* amorphous Al2O3 with 7.2 OH per 100 Å² of surface, reaction [C2H3O2]* + MoO2Br2 → Br* + [C2H3O2]MoO2Br* at a full inhibitor layer of acetic acid (bound by AcOH + OH* → C2H3O2* + H2O; 5.4 per nm²), lateral cell area 1.11 nm², under 10 Pa of gas: transition-state theory on optB88-vdW//r2SCAN+rVV10 (remark: not checked against measurements; from a constrained structure, not a true saddle; one patch of a glass that a learned potential made; the reference layer relaxed to a lower form; the slab has a lower form; with estimated vibrations) common logarithm of the forward reaction rate coefficient (per second, from the adsorbed state) at 400 °C 2.8
* amorphous SiO2 with 4.1 OH per 100 Å² of surface, reaction O-H* + RuO4 → O-RuO3(OH)* at a full inhibitor layer of (dimethylamino)trimethylsilane (bound by SiMe3(NMe2) + H* → SiC3H9* + C2H7N; 2.8 per nm²), lateral cell area 1.45 nm², under 10 Pa of gas: transition-state theory on optB88-vdW//r2SCAN+rVV10 (remark: not checked against measurements; one patch of a glass that a learned potential made; the slab has a lower form; with estimated vibrations) common logarithm of the forward reaction rate coefficient (per second, from the adsorbed state) at 250 °C -5.7
* amorphous HfO2 with 6.7 OH per 100 Å² of surface, reaction O-H* + HfCp2Cl2 → O-Hf(C5H5)Cl2* + CpH (HfCp2Cl2 = dichlorobis(cyclopentadienyl)hafnium) at a full inhibitor layer of butanethiol (bound by BuSH + OH* → C4H9S* + H2O; 3.3 per nm²), lateral cell area 1.19 nm², under 10 Pa of gas: transition-state theory on rev-vdW-DF2//r2SCAN+rVV10 (remark: not checked against measurements; a surface atom is drawn up, over an unknown barrier; from a constrained structure, not a true saddle; one patch of a glass that a learned potential made; with estimated vibrations) common logarithm of the forward reaction rate coefficient (per second, from the adsorbed state) at 250 °C -9.8
* amorphous Si3N4 with 4.3 NH2 and 4.3 NH per nm², carrying the product of N-H* + RuCp2 → N-Ru(C5H5)* + CpH, reaction Ru(C5H5)* + H2 → RuH* + CpH, lateral cell area 1.16 nm², under 10 Pa of gas: transition-state theory on rev-vdW-DF2//r2SCAN+rVV10 (remark: not checked against measurements; from a constrained structure, not a true saddle; its edge-sharing tetrahedra may be unusually reactive; one patch of a glass that a learned potential made; the reference surface relaxed to a lower form; the slab has a lower form; the surface rearranged as it relaxed; with estimated vibrations) common logarithm of the forward reaction rate coefficient (per second, from the adsorbed state) at 250 °C 5.9
* bare Ru(0001), reaction Hf(OiPr)4 → Hf(OiPr)3* + OiPr* (Hf(OiPr)4 = tetraisopropoxohafnium) at a full inhibitor layer of butanethiol (bound by BuSH → C4H9S* + ½ H2; 5.7 per nm²), 1.57 nm² cell, gas at 10 Pa: transition-state theory on optB88-vdW//r2SCAN+rVV10 (remark: not checked against measurements; a surface atom is drawn up, over an unknown barrier; from a constrained structure, not a true saddle; its electronic state is in doubt; with estimated vibrations) common logarithm of the forward reaction rate coefficient (per second, from the adsorbed state) at 250 °C -65.6
* W(110) (clean surface), reaction MoOF4 → MoOF3* + F* at a full inhibitor layer of acetylacetone (enol) (bound by Hacac → C5H7O2* + ½ H2; 2.7 per nm²), lateral cell area 1.48 nm², under 10 Pa of gas: transition-state theory on optB88-vdW//r2SCAN+rVV10 (remark: not checked against measurements; other bonds change too; the adsorbed precursor is ionized, so this holds only at about one per cell; with estimated vibrations) common logarithm of the forward reaction rate coefficient (per second, from the adsorbed state) at 400 °C 8.2, base-10 logarithm of the per-site forward rate in s⁻¹ at 400 °C, assuming no reverse reaction 3.7